Calculated properties

| crystal | system | method | remark | average binding energy per F with μ_F = E(HF, g) − ½ E(H2, g), negative if exothermic [eV] |
|---|---|---|---|---|
| atomic F adlayer on the Si/Ti-terminated TiSi(210) surface | axes b < c < a, 10.3 F atoms/nm² | BEEF-vdW on rescaled rev-vdW-DF2 geometries | the same calculation in rev-vdW-DF2 missed its lab check on pure metals; metastable, as a structure with a displaced host atom lies lower | -0.99 |